[HSE06+D3] CdAt₂ in R3̄m, two-dimensional structure, 3 layers: avg. NN distance r_NN = 3.087 Å, thickness between the outermost atoms = 18.14 Å, avg. interlayer spacing = 7.286 Å
[r2SCAN] RuCo₄Al₅ (101) in P4/mmm, 11.2 Å film (remark: doubtful): avg. NN distance r_NN = 2.438 Å, extent of the slab's atomic coordinates along the surface normal = 10.58 Å, minimum atomic pair distance r_min = 2.366 Å
[r2SCAN] Au₂CuIn (100) in I4/mmm, 4.2 Å film: avg. NN distance r_NN = 2.695 Å, extent of the slab's atomic coordinates along the surface normal = 3.152 Å, minimum atomic pair distance r_min = 2.628 Å
[r2SCAN] Ti₅Mn₄Fe (101) in P4/mmm, 11.5 Å film (remark: doubtful): avg. NN distance r_NN = 2.580 Å, extent of the slab's atomic coordinates along the surface normal = 11.76 Å, minimum atomic pair distance r_min = 2.482 Å
[r2SCAN] Pb4SSe2Te in C2/m, (001) surface, 7.1 Å film (remark: doubtful: the cell's symmetry or starting geometry may have kept it from a lower structure): avg. NN distance r_NN = 2.834 Å, extent of the slab's atomic coordinates along the surface normal = 6.666 Å, minimum atomic pair distance r_min = 2.638 Å
[HSE06+D3] Hf₂ZrS₄Se₂ in C2, two-dimensional structure, 2 layers: avg. NN distance r_NN = 2.562 Å, thickness between the outermost atoms = 9.430 Å, avg. interlayer spacing = 6.220 Å
[r2SCAN] Ca₂Pd₆Ge₃ (101̄0) in P6̄2m, 12.6 Å film: avg. NN distance r_NN = 2.542 Å, extent of the slab's atomic coordinates along the surface normal = 11.33 Å, minimum atomic pair distance r_min = 2.420 Å
[r2SCAN] Nb2V3Fe in P63/mmc, (10-10) surface, 4.3 Å film: avg. NN distance r_NN = 2.383 Å, extent of the slab's atomic coordinates along the surface normal = 2.330 Å, minimum atomic pair distance r_min = 2.241 Å
[r2SCAN] LaCuIn₂ (110) in Cmcm, 8.3 Å film: avg. NN distance r_NN = 2.780 Å, extent of the slab's atomic coordinates along the surface normal = 6.832 Å, minimum atomic pair distance r_min = 2.642 Å
[r2SCAN] LaNiGe (100) in P4/nmm, 4.2 Å film: avg. NN distance r_NN = 2.433 Å, extent of the slab's atomic coordinates along the surface normal = 2.330 Å, minimum atomic pair distance r_min = 2.371 Å
[r2SCAN] MgAgBi in F-43m, (110) surface, 7.0 Å film: avg. NN distance r_NN = 2.781 Å, extent of the slab's atomic coordinates along the surface normal = 5.272 Å, minimum atomic pair distance r_min = 2.681 Å
[PBEsol] Ag2HgGeS2Te2 in Fmm2, (110) surface, 9.0 Å film: avg. NN distance r_NN = 2.429 Å, extent of the slab's atomic coordinates along the surface normal = 9.793 Å, minimum atomic pair distance r_min = 2.213 Å
[r2SCAN] HfTiMoCu (110) in P4mm, 9.1 Å film: avg. NN distance r_NN = 2.618 Å, extent of the slab's atomic coordinates along the surface normal = 6.985 Å, minimum atomic pair distance r_min = 2.553 Å
[HSE06+D3] PtSSe in Pm, two-dimensional structure, 1 layer: avg. NN distance r_NN = 2.409 Å, thickness between the outermost atoms = 2.854 Å, unit-cell edge length a = 3.589 Å, lattice constant b = 12.44 Å
[r2SCAN] La2PtPd in R-3m, (11-20) surface, 8.4 Å film: avg. NN distance r_NN = 2.869 Å, extent of the slab's atomic coordinates along the surface normal = 6.461 Å, minimum atomic pair distance r_min = 2.841 Å
[PBEsol] LaZn2In, (001) film, about 8 Å thick (on the ordered crystal's own axes), with Al for the outermost In: avg. NN distance r_NN = 2.735 Å, thickness between the outermost atoms = 4.663 Å, substituent–host nearest-neighbor distance in the film = 2.635 Å
[r2SCAN] Ga₅PAs₂Sb₂ (010) in Cm, 6.1 Å film: avg. NN distance r_NN = 2.451 Å, extent of the slab's atomic coordinates along the surface normal = 4.808 Å, minimum atomic pair distance r_min = 2.326 Å
[HSE06] Zn₃S₂Se (110) in Cmc2₁, 7.6 Å film: avg. NN distance r_NN = 2.294 Å, extent of the slab's atomic coordinates along the surface normal = 7.328 Å, minimum atomic pair distance r_min = 2.230 Å
[PBEsol] ScFe₄Si₂ (001) in P4₂/mnm, 5.6 Å film: avg. NN distance r_NN = 2.373 Å, extent of the slab's atomic coordinates along the surface normal = 3.979 Å, minimum atomic pair distance r_min = 2.299 Å
[PBEsol] BaNiO₃ (112̄0) in P6₃mc, 8.4 Å film: avg. NN distance r_NN = 2.002 Å, extent of the slab's atomic coordinates along the surface normal = 7.901 Å, minimum atomic pair distance r_min = 1.816 Å
[HSE06] Sc₄GeO₈ (110) in C2/m, 8.9 Å film: avg. NN distance r_NN = 1.920 Å, extent of the slab's atomic coordinates along the surface normal = 8.986 Å, minimum atomic pair distance r_min = 1.771 Å
[r2SCAN] Cu3Au-type VIr₃ (311), 6.9 Å film: avg. NN distance r_NN = 2.524 Å, extent of the slab's atomic coordinates along the surface normal = 5.466 Å, minimum atomic pair distance r_min = 2.481 Å
[HSE06] BaCoO2 in P3121, (10-10) surface, 11.5 Å film: avg. NN distance r_NN = 2.068 Å, extent of the slab's atomic coordinates along the surface normal = 11.10 Å, minimum atomic pair distance r_min = 1.780 Å
[r2SCAN] TlF₃ (100) in Pnma, 8.8 Å film: avg. NN distance r_NN = 2.147 Å, extent of the slab's atomic coordinates along the surface normal = 8.178 Å, minimum atomic pair distance r_min = 2.067 Å